| Crystal | Symmetry | Theory | Result |
|---|---|---|---|
| Ba2Pd6GaP | R-3m | r²SCAN | absorption of a small sphere in water (400 to 700 nm) 18 μm²/μm³; absorption of a small sphere in water (700 to 1350 nm) 5.5 μm²/μm³ |
| calcium pentahydridoaluminate | P2_1/c | r2SCAN shifted to the HSE06 gap | refractive index at long wavelengths 1.97; electronic permittivity 3.87; refractive index at 589 nm 2.03; birefringence at long wavelengths 0.044; birefringence at 589 nm 0.047; Abbe number 22 |
| Ba3EuNb2O9 | P-3m1 | r²SCAN | mean Bader basin volume (Ba) 23.3 Å³; mean Bader basin volume (Eu) 15.4 Å³; mean Bader basin volume (Nb) 9.1 Å³; mean Bader basin volume (O) 14.0 Å³ |
| Ti3MoIr2 | Cmmm | r²SCAN | resistivity times mean free path along worst axis 29.8 ×10⁻¹⁶ Ω m² |